Calculated properties

Crystal  Symmetry  Functional  Calculated band gap [eV]
Te8S  No. 5  DFT-LDA  0.16